## HfSSe (P21/m), isolated sheet, 2 ML
PW91 results
remark: doubtful: it includes the strain energy of another functional's geometry
cleavage energy: -0.02 J/m²

## NbC (I4/mmm), boron at the carbon position, (001)-oriented, in-plane biaxial strain of +1.6%, 1 of 16 sites doped
GGA-PBE results
density of states within about 0.4 eV of the Fermi level: 0.387 states/eV per atom

## Sn2Ge2Se3S5, isolated sheet
PET-OMat-S (machine-learned potential) results
energy of mixing from SnGeSe4 and SnGeS4 as such sheets: 0.550 meV/atom

## AuCuAl2(100) slab (P21/m), 6.2-Å-thick slab
LDA results
remark: doubtful: it includes the strain energy of another functional's geometry
surface energy: 1.41 J/m²

## WGeSi (I4mm)
GGA-PBEsol results
volume: 14.1 Å³ per atom

## CsBaI3(010) slab (Pnma), 7.9-Å-thick slab
GGA-PBEsol results
ionization potential: 5.49 eV

## C38-type MnAlGe, cobalt at the manganese position, 25% Co doping
WC results
density of states within about 0.4 eV of the Fermi level: 0.499 states/eV per atom
spin polarisation near the Fermi level: -30.43 %
net spin moment of the cell: 4.27 μB
largest spin moment on one atom: 1.645 μB

## CdHg2Te3, (010) film, about 14 Å thick ({110} on the underlying cubic axes)
r²SCAN results
ionization potential: 5.24 eV

## MoCr2Si6 (C222), neutral antisite chromium on the molybdenum sublattice, 36-atom supercell, elemental reference states
TPSS results
remark: doubtful: it includes the strain energy of another functional's geometry
defect formation energy: 0.23 eV

## Al, (111) film, about 12 Å thick
PBE+D3 results
remark: doubtful: the k-mesh, or the interpolation on it, may be too coarse
density of states within about 0.2 eV of the Fermi level: 0.474 states/eV per atom

## CaAl2Si2, slab model of the (11-20) surface, t ≈ 8 Å, outermost Ca atoms replaced with Mg
HSE results
calculated smallest direct gap: 0.665 eV

## RuCo2, (100) film, about 9 Å thick ({10-12} on the underlying hexagonal axes)
r²SCAN results
calculated band gap: 0.00 eV